Simulation summary

Q: What does r²SCAN give for Sr₃Mo₂Al₃ in Pm (remark: the magnetic order is undecided)?
A: The largest atomic magnetic moment is 0.05 μB, the net magnetization is 0.00 T and the magnitude of the spin polarization at the Fermi level is 3 %.

Task: estimate the r²SCAN result for TiGaSn in I4/mmm.
Answer: calculated density 6.71 g/cm^3, ΔE vs. competing phases 104 meV/atom, E_coh 3.87 eV/atom and density of states at the Fermi level 0.54 per eV per atom

Q: What does G₀W₀@r²SCAN give for magnesium tetraborate (MgB₄O₇) in Cmcm?
A: The theoretical direct–fundamental quasiparticle gap difference (G₀W₀, electron–hole interaction neglected) is 0.13 eV.

Q: What does r²SCAN give for TcAu₂Tl₅ in P2₁/m?
A: The formation energy is 0.02 eV/atom.

Q: What does r²SCAN give for Sr₂MgO₂(SO₄) in Pmma?
A: The magnetic moment per atom is 0.00 μB per atom.

Q: What does r²SCAN give for BiRuO₃ in Cc?
A: The calculated density is 9.63 g/cm^3, the ΔE vs. competing phases is 132 meV/atom, the E_coh is 4.47 eV/atom and the density of states at the Fermi level is 0.17 per eV per atom.

Q: What does r²SCAN+rVV10 give for TiWO5 in P-1?
A: The magnetic moment per atom is 0.00 μB per atom.

Task: estimate the r²SCAN+rVV10 result for a (001)-oriented surface of aluminium thiophosphate (AlPS₄) in P4̄2c.
Answer: E_vac − E_VBM 6.49 eV